{"formula": "hexagonal tantalum nitride TaN", "sg": "P-6m2", "case": "dissolved Sb, rich limits set by the pure elements or spontaneous vacancies, ignoring other compounds", "xc": "RPBE on r²SCAN geometries", "remark": "the same calculation in r2SCAN missed its lab check; this route is in doubt", "activation energy for N-vacancy-mediated diffusion at equilibrium under Ta-rich conditions, referenced to the most stable site [eV]": 8.83, "N-rich equilibrium activation enthalpy of diffusion via V_N, with its most stable site as the zero of energy [eV]": 14.50}
{"formula": "cubic zirconium nitride ZrN", "sg": "Fm-3m", "case": "dissolved In, rich limits set by the pure elements or spontaneous vacancies, ignoring other compounds", "xc": "PBEsol on r²SCAN geometries", "remark": "the same calculation in r2SCAN missed its lab check", "activation energy for N-vacancy-mediated diffusion at equilibrium under Zr-rich conditions, referenced to the most stable site [eV]": 4.99, "N-rich equilibrium activation enthalpy of diffusion via V_N, with its most stable site as the zero of energy [eV]": 13.90}